Within PBEsol, ordered Cs1.5Rb0.5O in Pn-3m, no. 224 is found to have a crystal density of 5.003 g/cc, a mean nearest-neighbor separation of 3.030 Å, an a of 6.998 Å, a mean nearest-neighbour (NN) distance of rubidium for a coordination number of 4 of 3.030 Å and a mean nearest-neighbour (NN) distance of cesium for a coordination number of 4 of 3.030 Å.